At the r2SCAN+rVV10 level, the band of the rock of CH3 bonded to Hf (the lower in wavenumber of 2 such; one mode per cell) at the reacting site after the step O-H* + Hf(MeCp)2Me(OMe) → O-Hf(MeCp)2Me* + MeOH on α-cristobalite SiO2(101) slab bearing 4.9 single silanols (≡Si-OH) per square nanometer of surface (supercell cross-section 1.6 nm²) (remark: not checked against measurements; the product may have lower forms) shows an infrared intensity (per cell, field normal to the surface) of 4.0 km/mol.